Simulation summary

| crystal | functional | remark | 0 K thermochemical limit for the reaction [eV] |
|---|---|---|---|
| the gas-phase dissociative electron attachment e⁻ + Se(vinyl)2 → Se(vinyl) + C2H3⁻ | B2GP-PLYP-D3(BJ)//ωB97X-D3(BJ) | not checked against measurements | 2.43 |